When the band of the Si-O stretch of O bonded to Hf and Si (mixed with the symmetric Hf-O stretch of O bonded to Hf and Si; motion of the slab's own bonds; the higher in wavenumber of 2 such; one mode per cell) at the reacting site before the step (O)2HfCl2* + H2O → (O)2HfCl(OH)* + HCl (earlier: HfCl4 binds at O-H and loses Cl as HCl, then the grafted group loses Cl as HCl to another O-H) on amorphous SiO<sub>2</sub> slab bearing 4.1 OH per square nanometer of surface (slab model with a cell area of 1.5 nm²) is calculated with DFT-PBEsol (remark: such values missed their lab check in r2SCAN+rVV10; one small patch, and a learned potential made the glass), the ν̃_harm is 1089 1/cm.

We ran r2SCAN+rVV10 on the band of the antisymmetric deformation of GeH3 bonded to Si (mixed with the antisymmetric deformation of GeH3 bonded to Ge; 2 modes per cell) at the reacting site after the step Ge2H6(g) → GeH3* + GeH3* (at two bonded surface atoms (bare Si and bare Ge)) on otherwise H-covered Si(110) (1.3 nm² cell) (remark: the product may have lower forms) and found that its intensity-weighted mean harmonic frequency is 887 1/cm and its harmonic vibrational frequency upon H-to-D isotopic substitution is 630 1/cm.